First-principles data

formula & space group & theory & remark & result & expt. \\
\hline
trigonal Ta$_3$TiPt$_2$Al$_6$ & P3m1 & DFT (r2SCAN) & - & mass per unit volume 10.26 g/cm3; average nearest-neighbor distance 2.632 angstrom; unit cell dimension a 5.159 angstrom; cell length c 8.021 angstrom; mean interatomic distance between tantalum and its 16 nearest neighbouring atoms 3.007 angstrom; mean interatomic distance between titanium and its 16 nearest neighbouring atoms 3.009 angstrom & - \\
NiCoRuSi2 & Pmma & DFT (r2SCAN) & - & mass per unit volume 7.376 g/cm3; average nearest-neighbor distance 2.382 angstrom; unit cell dimension a 4.868 angstrom; cell length b 3.799 angstrom; cell length c 6.692 angstrom; mean interatomic distance between cobalt and its 10 nearest neighbouring atoms 2.413 angstrom & - \\
monoclinic In$_3$GaAl$_2$As$_2$P$_4$ & Cm & hybrid DFT (HSE06) & - & mass per unit volume 4.331 g/cm3; average nearest-neighbor distance 2.425 angstrom; unit cell dimension a 13.46 angstrom; cell length b 4.064 angstrom; cell length c 11.51 angstrom; β angle of the conventional unit cell 115.4 ° & - \\
Ti3MoCo2Ge3 & Amm2 & DFT (r2SCAN) & - & mass per unit volume 7.471 g/cm3; average nearest-neighbor distance 2.455 angstrom; unit cell dimension a 3.515 angstrom; cell length b 10.95 angstrom; cell length c 6.645 angstrom; mean interatomic distance between germanium and its 9 nearest neighbouring atoms 2.552 angstrom & - \\
triclinic AlGa$_3$P$_2$As$_2$ & P-1 & hybrid DFT (HSE06) & - & mass per unit volume 4.224 g/cm3; average nearest-neighbor distance 2.358 angstrom; unit cell dimension a 7.875 angstrom; cell length b 7.878 angstrom; cell length c 7.976 angstrom; mean interatomic distance between gallium and its 4 nearest neighbouring atoms 2.453 angstrom & - \\
monoclinic Cd$_3$HgS$_4$ & Pm & DFT (PBEsol) & - & mass per unit volume 5.533 g/cm3; average nearest-neighbor distance 2.528 angstrom; unit cell dimension a 7.157 angstrom; cell length b 4.142 angstrom; cell length c 20.37 angstrom; β angle of the conventional unit cell 96.71 ° & - \\
triclinic Ag$_8$Si$_3$GeS$_{12}$ & P1 & DFT (r2SCAN) & - & mass per unit volume 4.496 g/cm3; average nearest-neighbor distance 2.273 angstrom; unit cell dimension a 6.645 angstrom; cell length b 6.664 angstrom; cell length c 11.72 angstrom; mean interatomic distance between silicon and its 4 nearest neighbouring atoms 2.138 angstrom & - \\
tetragonal Mg$_3$CdTa$_2$Pd$_{18}$ & I4mm & DFT (r2SCAN) & - & mass per unit volume 11.11 g/cm3; average nearest-neighbor distance 2.746 angstrom; unit cell dimension a 5.562 angstrom; cell length c 23.81 angstrom; mean interatomic distance between magnesium and its 12 nearest neighbouring atoms 2.805 angstrom; mean interatomic distance between cadmium and its 12 nearest neighbouring atoms 2.824 angstrom & - \\
YLu3Si4 & Cm & DFT (r2SCAN) & - & mass per unit volume 7.419 g/cm3; average nearest-neighbor distance 2.677 angstrom; unit cell dimension a 8.351 angstrom; cell length b 7.545 angstrom; cell length c 5.565 angstrom; β angle of the conventional unit cell 112.0 ° & - \\
monoclinic Hf$_7$TiMo$_2$Ir$_6$ & C2 & DFT (r2SCAN) & - & mass per unit volume 16.08 g/cm3; average nearest-neighbor distance 2.780 angstrom; unit cell dimension a 6.550 angstrom; cell length b 12.78 angstrom; cell length c 6.519 angstrom; β angle of the conventional unit cell 90.16 ° & - \\
Y2Hf3TiRh6 & I4mm & DFT (r2SCAN) & - & mass per unit volume 10.70 g/cm3; average nearest-neighbor distance 2.764 angstrom; unit cell dimension a 4.524 angstrom; cell length c 20.90 angstrom; mean interatomic distance between hafnium and its 8 nearest neighbouring atoms 2.751 angstrom; mean interatomic distance between titanium and its 8 nearest neighbouring atoms 2.731 angstrom & - \\
Hf2Zr5TiC4N4 & C2/m & DFT (r2SCAN) & - & mass per unit volume 8.251 g/cm3; average nearest-neighbor distance 2.266 angstrom; unit cell dimension a 21.27 angstrom; cell length b 3.255 angstrom; cell length c 5.633 angstrom; β angle of the conventional unit cell 95.07 ° & - \\
chalcopyrite BeSiAs$_2$ & I-42d & hybrid DFT (HSE06) & - & mass per unit volume 4.116 g/cm3; average nearest-neighbor distance 2.279 angstrom; unit cell dimension a 5.326 angstrom; cell length c 10.63 angstrom; mean interatomic distance between arsenic and its 4 nearest neighbouring atoms 2.306 angstrom & - \\
orthorhombic NiPdCu$_4$Si$_2$ & Cmmm & DFT (r2SCAN) & - & mass per unit volume 8.306 g/cm3; average nearest-neighbor distance 2.455 angstrom; mean interatomic distance between nickel and its 12 nearest neighbouring atoms 2.554 angstrom; mean interatomic distance between palladium and its 12 nearest neighbouring atoms 2.576 angstrom & - \\
cubic KRbU$_2$O$_6$ & Fm-3m & DFT (PBEsol) & - & mass per unit volume 7.285 g/cm3; average nearest-neighbor distance 2.327 angstrom; unit cell dimension a 8.596 angstrom; mean interatomic distance between rubidium and its 12 nearest neighbouring atoms 3.039 angstrom; mean interatomic distance between potassium and its 12 nearest neighbouring atoms 3.039 angstrom & - \\
monoclinic Li$_2$Ga$_2$SeS$_3$ & C2 & hybrid DFT (HSE06) & - & mass per unit volume 3.283 g/cm3; average nearest-neighbor distance 2.335 angstrom; unit cell dimension a 11.82 angstrom; cell length b 5.606 angstrom; cell length c 5.673 angstrom; β angle of the conventional unit cell 117.9 ° & - \\
HfTiV2Mo8 & Pmm2 & DFT (r2SCAN) & - & mass per unit volume 9.057 g/cm3; average nearest-neighbor distance 2.734 angstrom; unit cell dimension a 5.218 angstrom; cell length b 5.226 angstrom; cell length c 7.368 angstrom; mean interatomic distance between vanadium and its 16 nearest neighbouring atoms 3.084 angstrom & - \\
triclinic Pd$_2$Sn$_2$Te$_7$Se & P1 & DFT (PBEsol) & - & mass per unit volume 7.055 g/cm3; average nearest-neighbor distance 2.703 angstrom; unit cell dimension a 6.716 angstrom; cell length b 6.835 angstrom; cell length c 7.313 angstrom; mean interatomic distance between selenium and its 2 nearest neighbouring atoms 2.606 angstrom & - \\
chalcopyrite AgGaSe2 & I-42d & hybrid DFT (HSE06) & - & mass per unit volume 5.554 g/cm3; average nearest-neighbor distance 2.484 angstrom; unit cell dimension a 6.021 angstrom; cell length c 11.07 angstrom; mean interatomic distance between silver and its 4 nearest neighbouring atoms 2.664 angstrom & density = 5.71 g/cm³ (single crystal), a = 5.985, c = 10.9 Å (chalcopyrite, 298 K) \\
monoclinic Ta$_2$Te$_2$Se & Pm & DFT (PBEsol) & doubtful: the cell's symmetry or starting geometry may have kept it from a lower structure & mass per unit volume 9.474 g/cm3; unit cell dimension a 7.454 angstrom; cell length c 10.07 angstrom; β angle of the conventional unit cell 109.7 ° & - \\
tetragonal Cs$_2$MnCl$_4$Br$_2$ & I4/mmm & DFT (PBEsol) & - & mass per unit volume 3.830 g/cm3; average nearest-neighbor distance 2.601 angstrom; unit cell dimension a 7.367 angstrom; cell length c 9.945 angstrom; mean interatomic distance between cesium and its 12 nearest neighbouring atoms 3.639 angstrom & - \\
tetragonal Ba$_5$S$_4$Te & I4/m & hybrid DFT (HSE06) & - & mass per unit volume 4.472 g/cm3; average nearest-neighbor distance 3.163 angstrom; unit cell dimension a 10.32 angstrom; cell length c 6.573 angstrom; mean interatomic distance between sulfur and its 6 nearest neighbouring atoms 3.247 angstrom & - \\
monoclinic MgCd$_3$HgO$_5$ & Cm & DFT (r2SCAN) & - & mass per unit volume 8.348 g/cm3; average nearest-neighbor distance 2.217 angstrom; unit cell dimension a 10.47 angstrom; cell length b 4.634 angstrom; cell length c 7.343 angstrom; β angle of the conventional unit cell 134.2 ° & - \\
monoclinic Sc$_2$Pd$_2$Pt$_2$Zn$_3$ & Cm & DFT (r2SCAN) & - & mass per unit volume 10.53 g/cm3; average nearest-neighbor distance 2.665 angstrom; unit cell dimension a 8.463 angstrom; cell length b 4.108 angstrom; cell length c 8.312 angstrom; β angle of the conventional unit cell 103.9 ° & - \\
hexagonal La$_6$InPbGe & P-6 & DFT (r2SCAN) & - & mass per unit volume 6.913 g/cm3; average nearest-neighbor distance 3.212 angstrom; unit cell dimension a 8.603 angstrom; cell length c 4.602 angstrom; mean interatomic distance between germanium and its 9 nearest neighbouring atoms 3.267 angstrom; mean interatomic distance between lead and its 9 nearest neighbouring atoms 3.433 angstrom & - \\
SrCaPtLi & Cm & DFT (r2SCAN) & - & mass per unit volume 4.529 g/cm3; average nearest-neighbor distance 2.807 angstrom; unit cell dimension a 7.505 angstrom; cell length b 12.95 angstrom; cell length c 7.860 angstrom; β angle of the conventional unit cell 108.2 ° & - \\
Ru3OsP2O10 & C2/m & DFT (r2SCAN) & - & mass per unit volume 6.450 g/cm3; average nearest-neighbor distance 1.733 angstrom; unit cell dimension a 13.74 angstrom; cell length b 5.392 angstrom; cell length c 5.405 angstrom; β angle of the conventional unit cell 113.1 ° & - \\
cubic Ge$_4$TeSe$_3$ & Pm-3m & r2SCAN+rVV10 & - & mass per unit volume 5.928 g/cm3; average nearest-neighbor distance 2.841 angstrom; unit cell dimension a 5.682 angstrom; mean interatomic distance between tellurium and its 6 nearest neighbouring atoms 2.841 angstrom; mean interatomic distance between selenium and its 6 nearest neighbouring atoms 2.841 angstrom & - \\
monoclinic Sn$_5$Si$_3$Ge$_2$ & Cm & DFT (r2SCAN) & - & mass per unit volume 4.940 g/cm3; average nearest-neighbor distance 2.530 angstrom; unit cell dimension a 22.22 angstrom; cell length b 4.251 angstrom; cell length c 6.081 angstrom; β angle of the conventional unit cell 105.6 ° & - \\
HfTiGaSi2 & Cm & DFT (r2SCAN) & - & mass per unit volume 7.366 g/cm3; average nearest-neighbor distance 2.519 angstrom; mean interatomic distance between hafnium and its 8 nearest neighbouring atoms 2.767 angstrom; mean interatomic distance between titanium and its 8 nearest neighbouring atoms 2.735 angstrom & - \\
monoclinic Hf$_3$ZrNi$_4$Ge$_4$ & Pm & DFT (r2SCAN) & - & mass per unit volume 10.49 g/cm3; average nearest-neighbor distance 2.506 angstrom; unit cell dimension a 6.500 angstrom; cell length b 3.854 angstrom; cell length c 7.276 angstrom; β angle of the conventional unit cell 90.12 ° & - \\
rhombohedral CuRh$_5$Al$_9$ & R3 & DFT (r2SCAN) & - & mass per unit volume 5.973 g/cm3; average nearest-neighbor distance 2.496 angstrom; unit cell dimension a 7.191 angstrom; cell length c 15.29 angstrom; mean interatomic distance between copper and its 11 nearest neighbouring atoms 2.659 angstrom; mean interatomic distance between rhodium and its 11 nearest neighbouring atoms 2.641 angstrom & - \\